Q: What does RPBE//r²SCAN+rVV10 give for the etch step HBr(g) → Br (on 3 Ir) + H (on 1 Ir) (HBr breaking its H-Br bond) on adsorbate-free Ir(111) (1.02 nm² cell) (remark: not checked against measurements)?
A: The energy of reaction ΔE_r for the same dissociation to the most energetically favorable product found (referenced to separated reactants, bonding not necessarily as written) is -0.96 eV.